First-principles data

α-cristobalite SiO2(101) with 4.9 single silanols per nm², etch step (*O)3SiF + HCOOH(g) → (*O)2SiF(OCHO) + *OH (HCOOH breaking the Si-O back bond), 1.63 nm² cell
functional: r2SCAN+rVV10
energy of the highest occupied state of the initial slab, referenced to vacuum: -8.21 eV
energy of the lowest unoccupied state of the initial slab, referenced to vacuum: -1.53 eV
dipole change Δμ per cell along the outward surface normal (adsorbed-product state minus starting surface): 0.06 e Å